Simulation summary

Compound  Space group  System  Theory  Remark  Result
Ir8Nb2PbMg5  No. 123  pair in the far arrangement  HSE06  doubtful: it includes the strain energy of another functional's geometry  pairwise interaction energy ΔE_int (positive = repulsive) 0.845 eV
Sn2TeSe6  -  neutral Te-on-Sn antisite in a sheet, 27-atom cell  HISS  -  electron affinity 4.80 eV
BeNaSb (11-20)  No. 194  thickness t = 4.1 Å  r2SCAN  -  valence band maximum below the vacuum level 4.51 eV
SnWMoS6  -  sheet  LAK  -  electron affinity 5.41 eV
Hf2AlSi2  Immm  neutral Si vacancy, 30-atom cell, from the pure elements  optB88-vdW  doubtful: it includes the strain energy of another functional's geometry  defect formation energy 0.89 eV
AlMn4W  No. 216  iron-on-manganese substitution (Fe_Mn), site fraction 1/16  PBEsol  -  substitution energy E_sub 0.07 eV
CoAgCl3  No. 36  nanosheet, number of layers: 1  r2SCAN+rVV10  not the ground state  net magnetic moment μ 0.60 μB per atom
In8P5As3  P3m1  neutral In vacancy (site 3 of 8), 48-atom cell  HISS  -  calculated ε(lowest unoccupied) − ε(highest occupied) 0.000 eV
Sn3Te4  No. 166  -  LDA  -  electronic density of states near the Fermi level (within about 0.4 eV) 0.548 states/eV per atom
CuBSe2  No. 33  -  HLE16  -  calculated lowest direct band-gap energy E_dir 2.584 eV
Al2GaP3 (10-10)  No. 157  thickness t = 17.3 Å  SCAN+rVV10  -  electron affinity 3.85 eV
MgSc3Pd2  -  (110) film, about 12 Å thick, with Zn for the outermost Mg  HSE06  -  calculated bandgap energy 0.00 eV
ZnSnO2 (001)  No. 2  thickness t = 4.4 Å  r2SCAN  -  electron affinity 2.93 eV
Mg4ScZn5  P4/mmm  -  PBEsol  -  volume 17.3 Å^3/atom
FeMn3Hf2  No. 194  -  PBEsol+DMFT  -  largest screened d-shell local moment in the paramagnetic phase 1.856 Bohr magnetons; max. d-shell μ_inst 2.711 Bohr magnetons; quasiparticle mass enhancement 1/Z 3.202
rocksalt SnSe  No. 225  chromium-on-tin substitution (Cr_Sn), site fraction 1/16  mBJ  -  net spin magnetisation per cell 4 Bohr magnetons; maximum spin magnetic moment on a single atom 3.741 Bohr magnetons